Computed values

GGA-PBEsol run on Hf3Pt [Cmcm] finished: Debye temperature (elastic) = 180.6 K
HSE run on In₂TiF₆ [P-3m1], uniaxially strained by +0.8% along [1-100] finished: a = 6.023 Å, length of lattice vector c = 4.884 Å, mass density = 4.269 g/cm3, average nearest-neighbor distance = 2.074 Å, shortest F–X distance (X in the first shell) = 1.875 Å, longest F bond length in the first coordination shell = 1.876 Å
HSE run on Eu₄Sb₂O [I4/mmm], (001)-plane biaxial strain: +0.8% finished: maximum atom-resolved spin moment = 6.733 μ_B
HISS run on FeNb₂Se₆ [C2/m] finished: calculated energy gap = 0.0 eV
vdW-DF-C09 run on IrO₂ [P4₂/mnm], shear strain of +1.12% between the [100] and [001] directions finished: electronic DOS in a window of about ±0.2 eV centered on the Fermi energy = 0.470 states/eV per atom, total energy per atom referenced to zero strain = 0.461 meV/atom, shear stress τ = 1.241 GPa
HSE run on ramsdellite TiO2 [Pnma], -2.4% uniaxial strain along [001] finished: calculated energy gap = 4.1 eV; vs measured: unstrained TiO2 (phase not stated): band gap = 3.2 eV (pure)
TM run on PtPd₅As [P4/mmm] finished: electronic DOS in a window of about ±0.2 eV centered on the Fermi energy = 0.644 states/eV per atom
AM05 run on CsClF6 [R-3m] finished: softest optical mode frequency at q = 0 (negative if unstable) = 52.02 cm-1